Simulation summary

According to HSE, the point defect Si_Al in cryolite (AlNa3F6) (site fraction 1/4) has a calculated largest spacing between adjacent energy levels near the Fermi level of 8.497 eV and a calculated E_gap (HOMO-LUMO) of 0.000 eV.
According to HSE, the point defect S_Se in SnAlCuSe4 (I-4) (site fraction 1/20) has a calculated largest spacing between adjacent energy levels near the Fermi level of 1.802 eV and a calculated E_gap (HOMO-LUMO) of 1.802 eV. When undoped SnAlCuSe4 (tetragonal) is measured, the band gap is 1.9 eV.
According to HSE, the point defect Mg_In in ordered In0.2Al0.8P (Cm) (site fraction 1/5) has a calculated largest spacing between adjacent energy levels near the Fermi level of 2.095 eV and a calculated E_gap (HOMO-LUMO) of 0.000 eV.
According to DFT-LDA, the point defect Sb_Hg in HgCN2 (P21/c) (site fraction 1/8) has a calculated largest spacing between adjacent energy levels near the Fermi level of 0.954 eV and a calculated E_gap (HOMO-LUMO) of 0.000 eV.
According to HSE, the point defect Ge_Nb^0 in half-Heusler IrNbGe (periodic cell with 24 atoms) (remark: doubtful: the moment doesn't fit the electron count, so bands are partly filled on this k-mesh) has a calculated largest spacing between adjacent energy levels near the Fermi level of 1.033 eV, a calculated E_gap (HOMO-LUMO) of 0.000 eV, a net spin magnetisation per cell of 0.755 μB and a highest spin moment of any atom of 0.051 μB.
According to HLE16, the point defect Si_W in WZnO4 (P2/c) (site fraction 1/4) has a calculated largest spacing between adjacent energy levels near the Fermi level of 1.473 eV and a calculated E_gap (HOMO-LUMO) of 1.012 eV.
According to HSE, the point defect Mo_Sn in SnZnCu2S4 (I-4) (site fraction 1/5) has a calculated largest spacing between adjacent energy levels near the Fermi level of 1.472 eV, a calculated E_gap (HOMO-LUMO) of 1.472 eV, a net spin magnetisation per cell of 2 μB and a highest spin moment of any atom of 1.389 μB.
At the TM level, ZrSiO4 (I41/amd) shows a calculated largest spacing between adjacent energy levels near the Fermi level of 4.735 eV and a calculated E_gap (HOMO-LUMO) of 4.735 eV. When it is measured, the band gap is 6.5 eV (body-centred tetragonal, approximate experimental value).
At the WC level, RhLiNa2H6 (Fm-3m) shows a calculated largest spacing between adjacent energy levels near the Fermi level of 2.979 eV and a calculated E_gap (HOMO-LUMO) of 2.979 eV.
At the HSE level, the point defect Sn_In (next to 2 As and 2 P) in Ga5In2P6As (P1) (site fraction 1/4) shows a calculated largest spacing between adjacent energy levels near the Fermi level of 1.607 eV and a calculated E_gap (HOMO-LUMO) of 0.000 eV.
According to HSEsol, Ca substituting for Mg in MgAs2 (I4122) (1 in 8) has a calculated largest spacing between adjacent energy levels near the Fermi level of 1.322 eV and a calculated E_gap (HOMO-LUMO) of 1.322 eV.
At the HSE level, the point defect Ge_Si^0 (site 6 of 6) in GeSi5 (R3) (periodic cell with 48 atoms) shows a calculated largest spacing between adjacent energy levels near the Fermi level of 0.890 eV and a calculated E_gap (HOMO-LUMO) of 0.890 eV.
At the GAM level, the point defect Ra_K in rhombohedral perovskite NbKO3 (site fraction 1/7) shows a calculated largest spacing between adjacent energy levels near the Fermi level of 1.688 eV and a calculated E_gap (HOMO-LUMO) of 0.000 eV.
According to HSE, the point defect Mg_In (site 1 of 3) in In7Te10 (R32) (site fraction 1/14) has a calculated largest spacing between adjacent energy levels near the Fermi level of 1.666 eV and a calculated E_gap (HOMO-LUMO) of 0.000 eV.
According to HSE, ZnOsCs2C6N6 (Fm-3m) has a calculated largest spacing between adjacent energy levels near the Fermi level of 5.311 eV and a calculated E_gap (HOMO-LUMO) of 5.311 eV.
According to vdW-DF-cx, Cu2ZnSnSe4 (I-42m) has a calculated largest spacing between adjacent energy levels near the Fermi level of 0.449 eV and a calculated E_gap (HOMO-LUMO) of 0.000 eV. Experiment gives Cu2ZnSnSe4 (tetragonal, I-4) a band gap of 1.0 eV.